Simulation summary

- cubic boron nitride, nitrogen monovacancy (V_N), charge +2, spin 1/2, about Td symmetry, nucleus: B with 4 N at 1.55 to 1.57 Å, 2.57 Å from the atom with the most spin, mean of 12 alike: HSE (remark: in a test radical the isotropic part was over 25% off the all-electron value) isotropic ¹¹B hyperfine coupling a 2.51 MHz, axial ¹¹B hyperfine coupling b (A∥ = a + 2b) 0.67 MHz